Computed values

amorphous phase of InGaZnO₄ (3 K/ps quench), H on metal at an O vacancy holding one H (charge -1; with two electrons trapped on metals); DFT (r2SCAN) (remark: such values missed their lab check, which had only other elements; a learned potential made the glass; some sites may ionize in a larger cell; some sites include a lasting rearrangement of the glass; most sites are probably less stable than at charge +1); size of the quadrupole coupling C_Q of ²H (mean over the 4 sites where it's bonded to 2 In) 0.055 MHz; size of the quadrupole coupling C_Q of ²H (mean over the 3 sites where it's bonded to 1 In and 1 Zn) 0.056 MHz